Calculated properties

rev-vdW-DF2 gives a chemisorbed atomic O layer on the W(110) surface (5.3 O atoms/nm²) (remark: this method missed its lab check on pure metals) an average O adsorption energy referenced to gaseous H2O less H2, negative if exothermic of -1.88 eV. RPBE on rescaled rev-vdW-DF2 geometries predicts that a layer of atomic O on the TiN(100) surface (9.8 O atoms/nm²) (remark: the same calculation in rev-vdW-DF2 missed its lab check on pure metals; metastable, as a structure with a displaced host atom lies over 1 eV lower) has an average O adsorption energy referenced to gaseous H2O less H2, negative if exothermic of 0.66 eV. BEEF-vdW on rescaled rev-vdW-DF2 geometries gives a layer of atomic O on the Mo/Si-terminated tetragonal MoSi2(110) surface (9.3 O atoms/nm²) (remark: the same calculation in rev-vdW-DF2 missed its lab check on pure metals) an average O adsorption energy referenced to gaseous H2O less H2, negative if exothermic of -0.66 eV.